First-principles data

Within GGA-PBEsol, the band of the Si-N stretch of NH2 bonded to Si (one mode per cell) at the reacting site after the step N-H* + N-HfCl3* → (N)2HfCl2* + HCl (earlier: HfCl4 binds at N-H and loses Cl as HCl) on β-phase Si3N4 (0001) surface with areal densities of 6.0 NH2/nm² and 6.0 NH/nm² (1.5 nm² supercell) (remark: such values missed their lab check in r2SCAN+rVV10; another conformer than in r2SCAN+rVV10; the product may have lower forms) is found to have a harmonic wavenumber of 887 cm⁻¹.
Within LDA on r2SCAN+rVV10 geometries, a w-Ga0.67Sc0.33N(0001) parallel-plate capacitor (CoAl(110) plates, shorted, V = 0) (thickness 8 cation layers, zigzag-chain ordering of the minority cation, CoAl in the CsCl structure strained to the film's in-plane lattice, single domain, abrupt interfaces) (remark: not checked against measurements; the electrode is strained by up to 6.6%) is found to have an out-of-plane internal field E_int in the film (positive if parallel to the polarization) of 3.7 MV/cm.
Within ωB97X-D3(BJ), the reactant complex of the gas-phase protolysis YCp3 + N2H4 → Y(NH2NH)Cp2 + CpH (S = 0) is found to have an Y-C bond length (bond that breaks during the reaction) of 2.67 Å, a Mayer bond order of the Y–C bond broken in the reaction of 1.37, a H-N bond length (bond that breaks during the reaction) of 1.01 Å, a Mayer bond order of the H–N bond broken in the reaction of 0.98, an Y–N distance (bond formed in the reaction) of 2.51 Å and a Mayer bond index of the Y-N bond that the reaction creates of 0.36.
A surface Pt atom (bonded to 9 Pt, and to N of the adsorbate; 0.1 Å above the adsorbate-free surface's top heavy atom; one of 3 alike) beside the adsorbed product of the step NH2* → NH* + H* (earlier: NH2 is adsorbed alone) on pristine Pt(111) (adsorption density 0.94 nm⁻²) was studied in PBEsol ΔSCF on r2SCAN+rVV10 geometries (remark: the program warned about the relaxation's electronic state; the product may have lower forms), where its BE(Pt 4f7/2) relative to the Fermi edge with single-line experimental calibration equals 71.35 eV and its binding energy offset of the platinum 4f7/2 photoemission peak from the substrate's own peak equals 0.29 eV.